Calculated properties

With r²SCAN, we obtain for an In atom (bonded to 6 O; 3.74 Å from the defect) at interstitial H (charge -1; as H on metal; nearest metals In at 1.7 Å, In at 2.1 Å, In at 2.9 Å, Ga at 3.0 Å and In at 3.6 Å) in amorphous indium-gallium oxide (3:1 In:Ga) (remark: not checked against measurements; a learned potential made the glass; usually not the lowest form at this charge; includes a lasting rearrangement of the glass; without the cell's charged background, about 0.2 eV higher per unit of positive charge; with the core hole its sign may differ) an initial-state In 1s binding-energy shift (relative to its element's mean in the defect-free film) of -0.45 eV and an initial-state In 1s binding-energy shift (relative to the same atom without the defect) of -0.16 eV.
Calculations on an In atom (bonded to 5 O; to 6 O without the defect; 2.70 Å from the defect) at an O vacancy (charge 0; the missing O was bonded to 3 In and 1 Ga; nearest metals Ga at 1.6 Å, In at 1.8 Å, In at 2.6 Å, In at 2.7 Å and Ga at 3.2 Å) in amorphous In-Ga-Zn oxide (In:Ga:Zn = 1:4:1) with r²SCAN (remark: not checked against measurements; a learned potential made the glass; with the core hole its sign may differ) yield an initial-state In 1s binding-energy shift (relative to its element's mean in the defect-free film) of 0.33 eV and an initial-state In 1s binding-energy shift (relative to the same atom without the defect) of 0.35 eV.
With r²SCAN, we obtain for an In atom (bonded to 6 O; 3.92 Å from the defect) at interstitial H (charge -1; as H on metal; nearest metals In at 1.8 Å, Ga at 2.5 Å, Ga at 2.8 Å, Ga at 2.9 Å and Ga at 3.0 Å) in amorphous In-Ga oxide (In:Ga = 2:1) (remark: not checked against measurements; a learned potential made the glass; usually not the lowest form at this charge; includes a lasting rearrangement of the glass; without the cell's charged background, about 0.2 eV higher per unit of positive charge; with the core hole its sign may differ) an initial-state In 1s binding-energy shift (relative to its element's mean in the defect-free film) of 0.20 eV and an initial-state In 1s binding-energy shift (relative to the same atom without the defect) of 0.14 eV.
With r²SCAN, we obtain for an In atom (neighbours O at 2.12, 2.13, 2.14 and 2.14 Å; H at 1.87 Å; nearest metal In at 3.13 Å; 1.87 Å from the defect) at interstitial H (charge -1; as H on metal; nearest metals In at 1.9 Å, In at 2.0 Å, Zn at 2.5 Å, Zn at 2.8 Å and In at 3.0 Å) in amorphous indium-zinc oxide (2:1 In:Zn) (remark: not checked against measurements; a learned potential made the glass; usually not the lowest form at this charge; without the cell's charged background, about 0.2 eV higher per unit of positive charge; with the core hole its sign may differ) an initial-state In 1s binding-energy shift (relative to its element's mean in the defect-free film) of 0.12 eV and an initial-state In 1s binding-energy shift (relative to the same atom without the defect) of -0.23 eV.
With r²SCAN, we obtain for an In atom (bonded to 6 O; to 5 O without the defect; 3.32 Å from the defect) at an O vacancy holding two H (charge 0; as two H on metals; the missing O was bonded to 3 In; nearest metals In at 2.0 Å, In at 2.1 Å, In at 2.2 Å, In at 3.3 Å and Zn at 3.3 Å) in amorphous In-Zn oxide (In:Zn = 5:1) (remark: not checked against measurements; a learned potential made the glass; with the core hole its sign may differ) an initial-state In 1s binding-energy shift (relative to its element's mean in the defect-free film) of 0.32 eV and an initial-state In 1s binding-energy shift (relative to the same atom without the defect) of -0.12 eV.
With r²SCAN, we obtain for an In atom (bonded to 5 O; 2.68 Å from the defect) at an O vacancy (charge 0; the missing O was bonded to 4 In; nearest metals In at 1.8 Å, In at 2.0 Å, In at 2.4 Å, In at 2.7 Å and In at 3.6 Å) in amorphous In-Ga-Zn oxide (In:Ga:Zn = 4:1:1) (remark: not checked against measurements; a learned potential made the glass; it may ionize in a larger cell; with the core hole its sign may differ) an initial-state In 1s binding-energy shift (relative to its element's mean in the defect-free film) of 0.24 eV and an initial-state In 1s binding-energy shift (relative to the same atom without the defect) of 0.27 eV.
With r²SCAN, we obtain for an In atom (bonded to 5 O; 3.59 Å from the defect) at an O vacancy (charge 0; the missing O was bonded to 1 In, 1 Ga and 2 Zn; nearest metals In at 1.7 Å, Zn at 1.9 Å, Zn at 2.2 Å, Ga at 2.6 Å and In at 3.6 Å) in amorphous In-Ga-Zn-O (In:Ga:Zn = 3:2:1) (remark: not checked against measurements; a learned potential made the glass; includes a lasting rearrangement of the glass; with the core hole its sign may differ) an initial-state In 1s binding-energy shift (relative to its element's mean in the defect-free film) of -0.04 eV and an initial-state In 1s binding-energy shift (relative to the same atom without the defect) of 0.07 eV.
With r²SCAN, we obtain for an In atom (bonded to 5 O; 3.83 Å from the defect) at an O vacancy with one H 3.6 Å away (charge -1; as H on metal; the missing O was bonded to 2 In and 2 Zn; the metals nearest to the vacant site are In at 1.8 Å, In at 2.1 Å, Zn at 2.3 Å, Zn at 2.4 Å and In at 3.5 Å) in amorphous In-Ga-Zn oxide (In:Ga:Zn = 1:1:4) (remark: not checked against measurements; a learned potential made the glass; it may ionize in a larger cell; metals trap two of the electrons, and in HSE06 such forms are almost never as stable as charge +1; without the cell's charged background, about 0.2 eV higher per unit of positive charge; with the core hole its sign may differ) an initial-state In 1s binding-energy shift (relative to its element's mean in the defect-free film) of -0.21 eV and an initial-state In 1s binding-energy shift (relative to the same atom without the defect) of -0.14 eV.
Calculations on an In atom (bonded to 5 O; 3.80 Å from the defect) at an O vacancy holding two H (charge 0; as two H on metals; the missing O was bonded to 2 Ga and 1 Zn; nearest metals Ga at 1.6 Å, Ga at 2.1 Å, Zn at 2.1 Å, Ga at 3.2 Å and In at 3.5 Å) in amorphous In-Ga-Zn-O (In:Ga:Zn = 10:1:1) with r²SCAN (remark: not checked against measurements; a learned potential made the glass; includes a lasting rearrangement of the glass; with the core hole its sign may differ) yield an initial-state In 1s binding-energy shift (relative to its element's mean in the defect-free film) of 0.10 eV and an initial-state In 1s binding-energy shift (relative to the same atom without the defect) of -0.16 eV.
Calculations on an In atom (bonded to 4 O; 2.56 Å from the defect) at interstitial H (charge +1; as a hydroxyl; nearest metals Ga at 2.4 Å, Ga at 2.5 Å, In at 2.6 Å, Ga at 2.7 Å and In at 3.0 Å) in amorphous In-Ga-Zn oxide (In:Ga:Zn = 1:2:1) with r²SCAN (remark: not checked against measurements; a learned potential made the glass; without the cell's charged background, about 0.2 eV higher per unit of positive charge; with the core hole its sign may differ) yield an initial-state In 1s binding-energy shift (relative to its element's mean in the defect-free film) of 0.03 eV and an initial-state In 1s binding-energy shift (relative to the same atom without the defect) of 0.32 eV.
With r²SCAN, we obtain for an In atom (bonded to 6 O; 4.00 Å from the defect) at an O vacancy (charge 0; the missing O was bonded to 3 In and 1 Ga; nearest metals In at 1.7 Å, Ga at 2.1 Å, In at 2.3 Å, In at 2.4 Å and Ga at 3.0 Å) in amorphous indium-gallium oxide (1:2 In:Ga) (remark: not checked against measurements; a learned potential made the glass; with the core hole its sign may differ) an initial-state In 1s binding-energy shift (relative to its element's mean in the defect-free film) of 0.25 eV and an initial-state In 1s binding-energy shift (relative to the same atom without the defect) of 0.06 eV.
With r²SCAN, we obtain for an In atom (bonded to 5 O and 1 H; to 6 O without the defect; 2.14 Å from the defect) at an O vacancy holding one H (charge -1; as H on metal; the missing O was bonded to 3 In and 1 Ga; nearest metals Ga at 1.5 Å, In at 2.4 Å, In at 2.4 Å, In at 2.5 Å and Ga at 3.6 Å) in amorphous indium-gallium oxide (1:1 In:Ga) (remark: not checked against measurements; a learned potential made the glass; it may ionize in a larger cell; metals trap two of the electrons, and in HSE06 such forms are almost never as stable as charge +1; without the cell's charged background, about 0.2 eV higher per unit of positive charge; with the core hole its sign may differ) an initial-state In 1s binding-energy shift (relative to its element's mean in the defect-free film) of 0.24 eV and an initial-state In 1s binding-energy shift (relative to the same atom without the defect) of 0.03 eV.